Calculated properties

compound & symmetry & method & remark & hole effective mass mh* harmonically averaged over directions [m_e] \\
\hline
alpha-aluminium fluoride & R-3c, No. 167 & WC & doubtful & 3.304 \\
Ga6TeSe2S3 & Cm & PBE+D3(BJ) & - & 0.311 \\